Computed values

monoclinic ZrO₂, Zr-site La complexed with an interstitial H atom (La_Zr–Hᵢ), charge -1, spin 1/2, about C1 symmetry, nucleus: Zr with 7 O at 2.14 to 2.23 Å and 1 H at 2.37 Å, with the most spin
functional: PBEsol on HSE06 geometries
remark: this charge is never the stable one
net spin on the atom (in its Voronoi cell): 0.290 electrons

zinc-blende InP in F-43m, Au on In's site, charge +1, spin 3/2, about Td symmetry, nucleus: P with 4 In at 2.56 to 2.57 Å, 6.42 Å from the atom with the most spin, mean of 12 alike
functional: DFT-HSE06
remark: the ground state is unsure
net spin on the atom (in its Voronoi cell): 0.038 electrons
net s spin on the atom (in its PAW sphere): 0.001 electrons
net p spin on the atom (in its PAW sphere): 0.022 electrons

ordered Hf₀.₅Zr₀.₅O₂ in Pc, Hf-site Ga complexed with Hf-site Ta (GaHf–TaHf), polar orthorhombic phase, Hf and Zr in alternate (001) planes, charge +1, spin 1/2, about C1 symmetry, nucleus: Ta with 7 O at 1.92 to 2.27 Å, part of the defect, 4.22 Å from the atom with the most spin
functional: DD-PBE0 on HSE06 geometries
remark: a lower, rearranged state exists
net spin on the atom (in its Voronoi cell): 0.000 electrons

zinc-blende GaAs in F4̄3m, Ga-site Zr (ZrGa), charge 0, spin 1/2, about D2 symmetry, nucleus: Ga with 4 As at 2.45 Å, 8.03 Å from the atom with the most spin, mean of 4 alike
functional: DD-PBE0 on HSE06 geometries
net spin on the atom (in its Voronoi cell): 0.001 electrons

3C-SiC, Si-site P complexed with a vacant C site (PSi–VC), 3C polytype, charge 0, spin 1/2, about Cs symmetry, nucleus: P with 3 C at 1.86 Å, part of the defect, 3.19 Å from the atom with the most spin
functional: r²SCAN on HSE06 geometries
net spin on the atom (in its Voronoi cell): 0.013 electrons

C in Fd-3m, Be on C's site next to N on C's site, charge +1, spin 1, about C3v symmetry, nucleus: C with 3 C at 1.49 to 1.51 Å and 1 Be at 1.71 Å, with the most spin, mean of 3 alike
functional: r²SCAN on HSE06 geometries
net spin on the atom (in its Voronoi cell): 0.226 electrons

zinc-blende SiGe in F-43m, interstitial Mn, an ordered alloy, charge +1, spin 2, about C3v symmetry, nucleus: Si with 1 Mn at 2.40 Å and 4 Ge at 2.40 to 2.47 Å, 2.4 Å from the atom with the most spin
functional: r²SCAN on HSE06 geometries
net spin on the atom (in its Voronoi cell): 0.027 electrons

m-HfO₂, Hf-site Lu complexed with an interstitial Cu atom (Lu_Hf–Cuᵢ), charge +1, spin 1/2, about C1 symmetry, nucleus: Lu with 7 O at 2.14 to 2.32 Å, part of the defect, 2.99 Å from the atom with the most spin
functional: DD-PBE0 on HSE06 geometries
net spin on the atom (in its Voronoi cell): -0.002 electrons

alpha-Al₂O₃, Al-site Ag (AgAl), charge -1, spin 1/2, about C1 symmetry, nucleus: O with 3 Al at 1.81 to 1.95 Å and 1 Ag at 2.02 Å, 2.02 Å from the atom with the most spin
functional: r²SCAN on HSE06 geometries
net spin on the atom (in its Voronoi cell): 0.155 electrons

zircon (ZrSiO₄), Zr-site Y (YZr), charge 0, spin 1/2, about C1 symmetry, nucleus: Si with 4 O at 1.60 to 1.66 Å, 1.66 Å from the atom with the most spin
functional: PBEsol on HSE06 geometries
remark: the defect's images may have set the spin's place
net spin on the atom (in its Voronoi cell): -0.005 electrons

ZnGaInO₄ in P2/m, Ga-site vanadium, Ga and Zn ordered in rows, charge 0, spin 1, about Cs symmetry, nucleus: V with 5 O at 1.89 to 2.14 Å, part of the defect and with the most spin
functional: r²SCAN on HSE06 geometries
net spin on the atom (in its Voronoi cell): 1.830 electrons

diamond-cubic Ge in Fd-3m, In on Ge's site next to a vacancy of Ge, at the measured lattice, charge 0, spin 1/2, about C2h symmetry, nucleus: Ge with 4 Ge at 2.44 to 2.45 Å, 4.13 Å from the atom with the most spin, mean of 4 alike
functional: DFT-HSE06
remark: probably depends on the cell's size; sensitive to the k-mesh
net spin on the atom (in its Voronoi cell): 0.019 electrons
net s spin on the atom (in its PAW sphere): 0.003 electrons
net p spin on the atom (in its PAW sphere): 0.010 electrons

wurtzite GaN in P63mc, Fe on Ga's site next to In on Ga's site, charge +1, spin 2, about Cs symmetry, nucleus: Fe with 4 N at 1.89 to 1.94 Å, part of the defect and with the most spin
functional: DFT-HSE06
net spin on the atom (in its Voronoi cell): 3.793 electrons
net s spin on the atom (in its PAW sphere): 0.020 electrons
net p spin on the atom (in its PAW sphere): 0.079 electrons
net d spin on the atom (in its PAW sphere): 3.613 electrons

diamond cubic Si in Fd3̄m, substitutional Ga dopant complexed with an interstitial Mn atom (Ga_Si–Mnᵢ), charge 0, spin 2, about Cs symmetry, nucleus: Si with 3 Si at 2.35 to 2.39 Å, 1 Ga at 2.47 Å and 1 Mn at 2.70 Å, 2.7 Å from the atom with the most spin, mean of 2 alike
functional: DFT-HSE06
net spin on the atom (in its Voronoi cell): 0.026 electrons
net s spin on the atom (in its PAW sphere): 0.003 electrons
net p spin on the atom (in its PAW sphere): 0.012 electrons

hafnon (HfSiO₄), Si-on-Hf antisite defect complexed with Hf-site Y (SiHf–YHf), charge -2, spin 1/2, about C1 symmetry, nucleus: Y with 8 O at 2.18 to 2.39 Å, part of the defect, 3.2 Å from the atom with the most spin
functional: r²SCAN on HSE06 geometries
net spin on the atom (in its Voronoi cell): 0.000 electrons

C-type Y₂O₃, O-site F complexed with Y-site Zr (FO–ZrY), charge +1, spin 1/2, on the Y site with 6 O at a mean 2.28 Å, about C1 symmetry, nucleus: Y with 6 O at 2.24 to 2.33 Å, 3.62 Å from the atom with the most spin
functional: DD-PBE0 on HSE06 geometries
net spin on the atom (in its Voronoi cell): 0.065 electrons

Si2N2O in Cmc21, Ni on Si's site, charge -1, spin 3/2, about C1 symmetry, nucleus: Si with 1 O at 1.59 Å and 3 N at 1.73 to 1.74 Å, 3.15 Å from the atom with the most spin
functional: DD-PBE0 on HSE06 geometries
net spin on the atom (in its Voronoi cell): 0.009 electrons

tetragonal rutile SnO₂, Sn-site Zn complexed with an interstitial H atom (Zn_Sn–Hᵢ), charge 0, spin 1/2, about C1 symmetry, nucleus: Sn with 6 O at 2.05 to 2.08 Å, 4.8 Å from the atom with the most spin
functional: PBEsol on HSE06 geometries
net spin on the atom (in its Voronoi cell): 0.000 electrons

alpha-quartz SiO₂, Si-site Hf complexed with Si-site Sn (HfSi–SnSi), charge +1, spin 1/2, about C1 symmetry, nucleus: Sn with 4 O at 1.90 to 2.01 Å, part of the defect, 2.01 Å from the atom with the most spin
functional: r²SCAN on HSE06 geometries
net spin on the atom (in its Voronoi cell): -0.009 electrons

zinc-blende GaP in F4̄3m, P-site N complexed with P-site S (NP–SP), charge 0, spin 1/2, about Cs symmetry, nucleus: Ga with 1 N at 2.03 Å and 3 P at 2.39 to 2.42 Å, 3.28 Å from the atom with the most spin, mean of 2 alike
functional: r²SCAN on HSE06 geometries
remark: this charge is never the stable one
net spin on the atom (in its Voronoi cell): 0.033 electrons

wurtzite ZnO in P6₃mc, Zn-site Pd (PdZn), charge +2, spin 1, about C3v symmetry, nucleus: Pd with 5 O at 1.99 to 2.01 Å, part of the defect and with the most spin
functional: DD-PBE0 on HSE06 geometries
net spin on the atom (in its Voronoi cell): 0.926 electrons

hexagonal La2O3 in P-3m1, Co on La's site, charge +3, spin 5/2, about Cs symmetry, nucleus: Co with 4 O at 1.79 to 1.83 Å, part of the defect and with the most spin
functional: DFT-HSE06
remark: a lower, rearranged state exists
net spin on the atom (in its Voronoi cell): 3.254 electrons
net s spin on the atom (in its PAW sphere): -0.011 electrons
net p spin on the atom (in its PAW sphere): 0.071 electrons
net d spin on the atom (in its PAW sphere): 3.151 electrons